Calculated properties

[RPBE] Bi diffusion along the coincidence interface of Rh(111) with O-terminated α-quartz SiO2(0001), periodic interface cell with 13:4 surface cells, 13.9° between the lattices, SiO2 strain -1.5% × -1.5% (remark: the same calculation in r2SCAN missed its lab check; an idealized interface; metastable, as the host can rebuild around the defect; the defect probably lies lower away from the interface; may depend on the cell's width): migration energy of the Bi interstitial or interstitialcy along [-101] = 2.30 eV, migration energy of the Bi interstitial or interstitialcy along [1-21] = 2.30 eV